DFT results

| Compound | Symmetry | Case | Theory | Remark | Result |
|---|---|---|---|---|---|
| intermetallic ScHf$_{2}$Nb | Pmm2 | +1.5% (001) biaxial strain, out-of-plane dimension fixed | rSCAN | - | density of states within about 0.2 eV of the Fermi level 0.822 states/eV per atom; mean Fermi velocity 3.173 10⁵ m/s |
| intermetallic TiW | P2$_{1}$/m | +1.5% (001) biaxial strain, out-of-plane dimension fixed | r2SCAN | - | lowest optical phonon at the zone centre (negative if imaginary) 130.1 cm⁻¹ |
| molybdenum rhenium selenide MoReSe$_{4}$ | - | two-dimensional structure | PBE | - | density of states within about 0.2 eV of the Fermi level 0.481 states/eV per atom |
| ordered Hg$_{0.5}$Zn$_{0.5}$S | P3m1 | under biaxial strain of -0.5% in the (10-10) plane | PBEsol | - | volume 22 Å³ per atom |
| Ge1 Mo1 Si1 | I4mm | under biaxial strain of +1.2% in the (110) plane | PBEsol | - | lattice constant a 3.258 Å; lattice constant c 8.104 Å; density 7.592 g/cm³; mean distance to the nearest neighbour 2.623 Å; shortest distance from Si to its first shell of neighbours 2.616 Å; longest distance from Si to its first shell of neighbours 2.780 Å |
| intermetallic FeCoPtNi | Pmmm | -1% axial strain in the [010] direction | PBE | - | density of states within about 0.2 eV of the Fermi level 0.673 states/eV per atom; spin polarisation near the Fermi level -39.49 %; largest spin moment on one atom 2.883 μB |
| intermetallic CoCu$_{3}$ | Cmmm | under biaxial strain of +1.5% in the (001) plane | PBEsol | doubtful: the average over energy may be far from the value at the Fermi level itself, and can even change the other way | density of states within about 0.2 eV of the Fermi level 0.678 states/eV per atom; spin polarisation near the Fermi level -48.04 % |
| titanium vanadium oxide TiVO$_{4}$ | I-4m2 | - | AM05 | doubtful: it includes the strain energy of another functional's geometry | energy relative to the P21/c structure 0.28 meV/atom |
| Heusler LiAg$_{2}$Sn | Fm-3m | - | BLYP | - | density of states within about 0.2 eV of the Fermi level 0.262 states/eV per atom; mean Fermi velocity 10.26 10⁵ m/s; shear modulus (Hill average) 14.22 GPa; Young's modulus (Hill average) 39.15 GPa; elastic constant C11 57.60 GPa; elastic constant C12 50.44 GPa |
| Cl6 Cs1 K1 Te1 | F-43m | +1% axial strain in the [110] direction | PBEsol | doubtful | electron effective mass 0.66 electron masses |
| Ag5 In1 O6 Sb1 | P312 | - | MACE-MPA-0 (machine-learned potential) | - | formation energy -0.9 eV per atom |
| Al1 C1 Hf2 | Imm2 | - | PBEsol | - | formation energy -0.3 eV per atom |